Simulation summary

At the RPBE//r2SCAN+rVV10 level, the reaction Mg (adatom) + Ga (top layer) → Mg (top layer) + Ga (adatom) (an adatom's exchange into the top layer) on clean GaN (11-20) facet (1.14 nm² cell) (remark: not checked against measurements) shows an E_act of 0.56 eV and a barrier for the reverse reaction of 1.43 eV.
According to RPBE, a substitutional Al impurity in α-titanium (space group P63/mmc) (remark: the same calculation in PBEsol missed its lab check) has an Ω_rel of -2.5 Å3, a formation energy sensitivity to equibiaxial tensile strain in the (001) plane, ∂E_form/∂ε of 31 meV/% and a ∂E_form/∂ε for [100] uniaxial loading with free lateral relaxation, tensile strain positive of 10 meV/%.